Compound & Space group & Case & Method & Remark & Result \\
\hline
SiH3-GeH3 + HF2⁻ + NH4⁺ reaction (aqueous, Si-Ge cleavage, SiGe cluster model) & - & 3 additional explicit water molecules, 1 M preassociated etchant, associative pathway & r2SCAN-D4/SMD//B3LYP-D4 & this method missed its lab check; no saddle was found, so a constrained structure stands in for it & G(TS2) − G(separated reactants) for the Si–Ge bond-breaking step at 25 °C 83.3 kJ mol⁻¹ \\
isolated neutral Re–Tl atom pair & - & state: lowest found, energy reference: free atoms & scalar-relativistic r2SCAN & not checked against measurements & interatomic potential at 0.45 Å 7973.9 eV; interatomic potential at 0.5 Å 5541.8 eV; interatomic potential at 0.6 Å 2857.0 eV; interatomic potential at 0.7 Å 1590.3 eV; interatomic potential at 0.8 Å 924.8 eV; interatomic potential at 0.9 Å 556.6 eV \\
bare InP(110) & - & C atom (in C2H5; bonded to 2 H and C, and to In of the surface) of the adsorbed product of the step ZnEt2 → ZnEt* + Et*, coverage 0.68 per nm² & r2SCAN+rVV10 & the product may have lower forms & r(C-H) 1.09 angstrom; r(C-C) 1.52 angstrom; bond length between adsorbate C and surface In 2.19 angstrom; z coordinate relative to the highest non-hydrogen atom of the slab without adsorbate 1.7 angstrom \\
an extra Ni atom in amorphous ZrSiO4 & - & charge +2, mean over cells & PBEsol on r2SCAN geometries & not checked against measurements; a learned potential made the glass & migration barrier over 10 Å from the lowest-energy site 1.76 eV \\
3C-SiC & F-43m & Ag on Si's site, 3C polytype, charge 0, spin 3/2, about Td symmetry, nucleus: Si with 4 C at 1.85 to 1.89 Å, 3.12 Å from the atom with the most spin, mean of 12 alike & r2SCAN on HSE06 geometries & the isotropic part lacks core polarization & Si-29 contact hyperfine constant 5.55 MHz; anisotropic part b of the silicon-29 hyperfine interaction (where A∥ = a + 2b) -0.22 MHz \\
hexagonal lanthanum oxide & P-3m1, No. 164 & lanthanum-site vacancy next to nitrogen replacing oxygen, defect charge +2, O site with CN = 4, C1 point symmetry & HSE06 at r2SCAN's lattice & - & mean separation of the defect's nitrogen atom from 2 neighbouring oxygen atoms 1.247 angstrom \\
free-standing (100) slab of polar orthorhombic (Pca21) Hf0.5Zr0.5O2 with 6 cation layers & - & polar axis ∥ c, Hf–Zr alternating planes, 1×2 cell, bare, 1 Zn on Hf and 1 V_O per 51 Å² cell, dopants one cation layer beneath the surface at the lower-vacuum-level face (as found before doping) & r2SCAN+rVV10 & not checked against measurements; the k-mesh can miss a band edge & IE at the face with the higher vacuum level in the undoped film 7.60 eV; ionisation energy at the face with the lower vacuum level before doping 7.81 eV; χ at the face whose vacuum level was higher before doping 3.44 eV; electron affinity of the surface that had the lower vacuum level before doping 3.65 eV; calculated E_g (counting any surface states) 4.2 eV \\
monoclinic hafnium oxide & - & hydrogen interstitial next to niobium replacing hafnium, charge -1, spin 1/2, about C1 symmetry, nucleus: Nb with 1 H at 1.76 Å and 7 O at 2.08 to 2.32 Å, part of the defect and with the most spin & DFT-HSE06 & transition-metal guests' couplings missed their lab check; much of the isotropic part may be the PAW potential's error; the PAW potential put a test molecule's isotropic part far off; the orbital term is left out, and may be large & ⁹³Nb Fermi contact hyperfine coupling a_iso -316 MHz \\
amorphous 10:1:1 indium-gallium-zinc oxide & - & In atom (bonded to 5 O; 2.95 Å from the defect) at interstitial H (charge +1; as a hydroxyl; nearest metals Zn at 2.5 Å, In at 2.8 Å, In at 2.9 Å, In at 2.9 Å and In at 3.0 Å) & LAK on r2SCAN geometries & such values missed their lab check, which had only other elements; a learned potential made the glass & ¹¹⁵In NQCC (C_Q) -207 MHz \\
amorphous In-Ga-Zn oxide (In:Ga:Zn = 5:1:6) & - & O atom (bonded to 1 In, 1 Ga and 1 Zn; 1.81 Å from the defect) at interstitial H (charge -1; as a hydroxyl; nearest metals Zn at 2.6 Å, In at 2.7 Å, Ga at 2.8 Å, Zn at 2.8 Å and In at 2.8 Å) & HSE06 on r2SCAN geometries & such values missed their lab check; a learned potential made the glass; it may ionize in a larger cell; metals trap two of the electrons, and in HSE06 such forms are almost never as stable as charge +1 & nuclear quadrupole coupling constant C_Q of ¹⁷O 3.98 MHz \\
OH-terminated α-Al2O3(0001) with a bridging-OH coverage of 15.3 per nm² & - & reaction O-H* + Ta(NtBu)(NEt2)3 → O-Ta(NtBu)(NEt2)2* + HNEt2 (first ligand exchange), surface supercell of 1.37 nm² & ωB97M-V//r2SCAN+rVV10 & not checked against measurements; includes a rearrangement after desorption & desorption energy of the gaseous product -0.60 eV \\
initially bare monoclinic ZrO2(-111), after adsorbing 5.3 HBr per nm² & - & removal of one surface atom as ZrBr4(g), 1.33 nm² cell & rev-vdW-DF2//r2SCAN+rVV10 & not checked against measurements; a rebuilt layer, which a real surface needn't reach; an upper bound & lowest removal energy found among the sites, with any ligands supplied by the surface 5.46 eV \\
α-cristobalite SiO2(101) slab bearing 4.9 single silanols (≡Si-OH) per square nanometer of surface & - & band of the Si-O stretch of OH bonded to Si (2 modes per cell) at the reacting site after the step O-MoCl4* + H2O → O-MoCl3(OH)* + HCl (earlier: MoCl5 binds at O-H and loses Cl as HCl), simulation cell of 1.6 nm² & r2SCAN+rVV10 & such values missed their lab check in r2SCAN+rVV10; the product may have lower forms & ω_harm (lowest mode of the band) 899 cm^-1; maximum harmonic wavenumber among the band's modes 919 cm^-1 \\
rutile titanium dioxide & - & scandium replacing titanium & DFT-HSE06 & less sure for a partly filled d or f shell; the host's gap is unsure; set by a bond between the host's own atoms, which hardly bind the guest; not checked against measurements & (+/−) defect level above the top of the valence band 0.45 eV \\
rutile TiO2 supercell (16 formula units) with 1 In substituting for Ti and 1 Cl for O & - & space group Cm, lowest-energy configuration sampled, fully relaxed at zero pressure, a ≤ b in the parent rutile frame & PBEsol on r2SCAN+rVV10 geometries & this method missed its lab check; the rutile cell can't hold a distortion that may lower it & clamped-ion permittivity ε_∞,a 6.71; optical dielectric constant along the b axis 6.64; optical dielectric constant along the c axis 8.08 \\
amorphous 1:2:1 indium-gallium-zinc oxide & - & O atom (neighbours Ga at 1.81 Å (which has 4 O), Ga at 1.86 Å (4 O)), defect-free, melt-quenched sample 8, broadened by 1 eV, energy scale aligned to the experimental peak of ZnO & r2SCAN with half a core hole & such values missed their lab check; a learned potential made the glass & O K-edge onset energy (σ = 0.25 Mb) 532.05 eV; O K-edge XAS centroid (528–548 eV) 538.96 eV; position of the 1st of 4 absorption peaks at the O K edge 535.0 eV; O K-edge NEXAFS peak energy (2nd peak out of 4) 538.3 eV; energy position of peak 3 of 4 in the O K-edge absorption spectrum 540.0 eV; location of the 4th of 4 maxima in the O K-edge absorption cross-section 545.8 eV \\
ZrF4(-111) in the β phase & - & ligand transfer F* + AlCl(CH3)2 → CH3* + AlFCl(CH3), which hands CH3 to a top Zr atom (originally bonded to 6 F), cell area 1.80 nm² & HSE06-D3(BJ)//r2SCAN+rVV10 & r2SCAN+rVV10 missed its lab check on barriers; a higher saddle may lie on the way; a lower path may exist; a more strongly bound state lies off this path; the barrier may be largely the molecule's release from another site & overall barrier including desorption (largest rise from any state to a later one) 1.77 eV \\
reaction CpRh(C2H4)2(g) + CH3CH2OH(g) → Rh(CH3CH2O)(C2H4)2(g) + C5H6(g) & - & - & ωB97X-D3(BJ) & - & length of the new rhodium–oxygen bond in the first reaction product 1.96 angstrom; Mayer bond order of the new Rh-O bond in the first product 0.63; q_Hirshfeld(Rh) in product 1 0.35 e; H-C distance (new bond, second product) 1.11 angstrom; H–C Mayer bond order in the second product (new bond) 0.92 \\
bare β-Ga2O3(010) & - & reaction Ga(acac)* + Hacac(g) → Ga(acac)2* + H* (on O) at a top Ga atom (originally bonded to 3 O), 1.37 nm² cell & rev-vdW-DF2//r2SCAN+rVV10 & not checked against measurements; a state may be metastable; crowded by its periodic images; the surface is metastable, as it has a lower form & reaction energy of ligand uptake -2.02 eV \\
amorphous phase of InGaZnO4 & - & reaction Zn-O + H2 → Zn-H + H-O of one molecule with one Zn-O bond, minimum from a search over such bonds & rev-vdW-DF2 on r2SCAN+rVV10 geometries & barely checked against measurements; a learned potential made the glass; probably about 0.2 eV too low, to judge by coupled cluster on molecules; the search is unsure in glasses with a metal; reducing the cations instead may be far more favourable & TS energy (relative to the isolated molecule and bare glass) 0.79 eV \\
HfO2 (amorphous) on WS2 (monolayer) & - & Hf atom (bonded to 5 O at 1.94 to 2.56 Å and 1 S at 2.93 Å; 2.0 Å from the defect's centre; 1.4 Å into the amorphous HfO2 from the interface) at an O dangling bond (backed by two Hf) (charge -1; 1.2 Å into the amorphous HfO2 from the interface) in a stack & r2SCAN ΔSCF on HSE06+D3(BJ) geometries & atoms' shifts narrowly missed their lab check; one small model of the interface; the frozen core made Hf's shifts 21% too large in test molecules & Hf 4f BE shift (reference: mean peak position inside the amorphous HfO2, defect absent) -0.84 eV \\
wurtzite gallium nitride & - & silicon replacing gallium next to beryllium replacing gallium, q = 0 & DFT-r2SCAN & such values missed their lab check, which had only other elements & Ga 2p ΔBE (initial state, defective minus perfect crystal, 4-atom average at 2.7 Å from the defect center) 0.05 eV; defect-induced change in the 2p binding energy of one gallium atom 3.9 Å from the center of the defect (initial-state model, relative to the perfect crystal) -0.16 eV; Ga 2p ΔBE (initial state, defective minus perfect crystal, 2-atom average at 4.5 Å from the defect center) -0.15 eV; Ga 2p ΔBE (initial state, defective minus perfect crystal, 2-atom average at 4.6 Å from the defect center) 0.23 eV \\
ScCl3* on ScSi(010) (Sc/Si termination, cell with c < a < b) & - & - & rev-vdW-DF2 & this method missed its lab check on binding energies & free energy of adsorption with harmonic vibrational contributions at 200 °C and 10 Pa -2.62 eV; free energy of adsorption with harmonic vibrational contributions at 300 °C and 10 Pa -2.35 eV; free energy of adsorption with harmonic vibrational contributions at 400 °C and 10 Pa -2.08 eV \\
CH2CHCH on Al/Rh-terminated RhAl(110) with 5.9 preadsorbed Al(CH3) per nm² & - & A = 1.01 nm² & r2SCAN+rVV10//rev-vdW-DF2 & the same calculation in rev-vdW-DF2 missed its lab check on clean surfaces; the layer rearranges into a higher form than its reference, and a lower one may exist; an adsorbed state may be short-lived & ΔE_f [CH4(g)/H2(g) reference] 5.21 eV; adsorption energy relative to that on the clean surface (positive = destabilized) 1.76 eV \\